Calculations on Co₃NiSi₄ (space group R3) with DFT-r2SCAN yield a density of states within about 0.2 eV of the Fermi energy of 0.388 states/eV per atom. With DFT-PBE, we obtain for RbBi (space group P4/mmm) a density of states within about 0.2 eV of the Fermi energy of 0.393 states/eV per atom and an average Fermi velocity of 9.686 10⁵ m/s. Calculations on Fe₅CoPtNi (space group P4/mmm) with DFT-PBE yield a density of states within about 0.2 eV of the Fermi energy of 0.966 states/eV per atom, a DOS spin polarization near E_F of -47.98 % and a largest on-site spin moment of 2.626 μB. With DFT-PBEsol, we obtain for MnNbAs₂ (space group P3̄m1) (+2% biaxial strain in the (0001) plane, other dimensions held) a density of states within about 0.2 eV of the Fermi energy of 0.696 states/eV per atom, an average Fermi velocity of 3.015 10⁵ m/s, a DOS spin polarization near E_F of -25.79 %, a largest on-site spin moment of 2.385 μB, a ΔE vs. the undeformed cell of 9.963 meV per atom and an avg. in-plane stress (+ = tension) of 4.701 GPa. Calculations on Ru6Ge2Si (space group P-6) (+1% biaxial strain in the (0001) plane, other dimensions held) with PW91 yield a density of states within about 0.2 eV of the Fermi energy of 0.855 states/eV per atom, a ΔE vs. the undeformed cell of 4.416 meV per atom and an avg. in-plane stress (+ = tension) of 4.729 GPa. Calculations on Ta₃NbC₄ (space group Cmmm) (+2% biaxial strain in the (001) plane) with DFT-PBEsol yield a density of states within about 0.2 eV of the Fermi energy of 0.340 states/eV per atom, a ΔE vs. the undeformed cell of 17.31 meV per atom and an avg. in-plane stress (+ = tension) of 12.65 GPa. Calculations on PbGeSe₃ (space group P3m1) (-3% biaxial strain in the (0001) plane) with rVV10 yield a density of states within about 0.2 eV of the Fermi energy of 0.373 states/eV per atom, a ΔE vs. the undeformed cell of 8.583 meV per atom and an avg. in-plane stress (+ = tension) of -1.735 GPa. Calculations on CaTiB4C4 (space group P4/m) with DFT-PBEsol yield a density of states within about 0.2 eV of the Fermi energy of 0.134 states/eV per atom. Calculations on TiPt₃Si₄ (space group Pm) with DFT-r2SCAN yield a density of states within about 0.2 eV of the Fermi energy of 0.513 states/eV per atom. With DFT-r2SCAN, we obtain for RuCo (space group R-3m) (remark: not the ground state) a density of states within about 0.2 eV of the Fermi energy of 1.261 states/eV per atom, an average Fermi velocity of 4.102 10⁵ m/s, a DOS spin polarization near E_F of -9.81 % and a largest on-site spin moment of 1.869 μB. Calculations on TaNb₂CN₂ (space group Immm) (-1.5% biaxial strain in the (001) plane) with DFT-PBE yield a density of states within about 0.2 eV of the Fermi energy of 0.425 states/eV per atom, a ΔE vs. the undeformed cell of 9.087 meV per atom and an avg. in-plane stress (+ = tension) of -8.921 GPa. With DFT (LDA), we obtain for titanium monosilicide (space group Cmmm) (+3% biaxial strain in the (001) plane) a density of states within about 0.2 eV of the Fermi energy of 0.601 states/eV per atom and an avg. in-plane stress (+ = tension) of 5.501 GPa. Calculations on AgCrSeTe (space group R3m) (at 8 GPa) with DFT-PBEsol yield a density of states within about 0.2 eV of the Fermi energy of 0.429 states/eV per atom, an average Fermi velocity of 3.171 10⁵ m/s, a DOS spin polarization near E_F of 45.56 % and a largest on-site spin moment of 2.847 μB. Calculations on Ti₂HfMoSi₄ (space group Pmm2) (at 4 GPa) with DFT-PBEsol (remark: doubtful) yield a density of states within about 0.2 eV of the Fermi energy of 0.609 states/eV per atom. Calculations on SbVSe₄ (space group P6̄m2) with PBE+D3(BJ) yield a density of states within about 0.2 eV of the Fermi energy of 0.418 states/eV per atom, a DOS spin polarization near E_F of -21.95 % and a largest on-site spin moment of 0.952 μB. With WC, we obtain for NbMo2 (space group P-3m1) (+2.4% biaxial strain in the (0001) plane) a density of states within about 0.2 eV of the Fermi energy of 0.573 states/eV per atom.